DFT results

Within HSE06, cesium tin gallium fluoride (CsSnGaF6) [P1] (-2.4% [001] uniaxial strain) (remark: doubtful: this method may have relaxed the cell to another structure than the given one) is found to have a lowest ω_opt(Γ) (< 0 if imaginary) of 18.05 cm-1.
ZrHfS2Te2 [P-3m1] ((0001)-plane biaxial strain: +1.5%, cell clamped out of plane) was studied in r2SCAN+rVV10, where its lowest ω_opt(Γ) (< 0 if imaginary) equals 23.55 cm-1.
the Ag-Pt compound Ag5Pt [Cmmm] was studied in PBEsol, where its lowest ω_opt(Γ) (< 0 if imaginary) equals 99.05 cm-1.
Within r²SCAN, ε-Ti2N [P42/mnm] (+1.5% uniaxial strain along [110]) is found to have a lowest ω_opt(Γ) (< 0 if imaginary) of 76.16 cm-1.
Within PET-MAD-S 1.6 (machine-learned potential), LuNa3BrCl5 [P1] is found to have a lowest ω_opt(Γ) (< 0 if imaginary) of 58.26 cm-1.
Within r²SCAN, YTaN2 [P63/mmc] is found to have a lowest ω_opt(Γ) (< 0 if imaginary) of 97.63 cm-1.
the Sc-Co-Ga compound Sc3Co2Ga [P4/mmm] (-1.2% [001] uniaxial strain) was studied in PET-OMat-S (machine-learned potential), where its lowest ω_opt(Γ) (< 0 if imaginary) equals 96.76 cm-1.
Within PBEsol, Ga4N2PAs [I-42m] is found to have a lowest ω_opt(Γ) (< 0 if imaginary) of 111.2 cm-1, a mean κ_lat (T = 300 K) of 23.76 W/m-K, a basal-plane (⊥ c) lattice thermal conductivity at room temperature of 24.66 W/m-K, a κph ∥ c at room temperature of 21.98 W/m-K and a mean phonon thermal conductivity κph at room temperature, excluding phonon-isotope scattering of 24.19 W/m-K.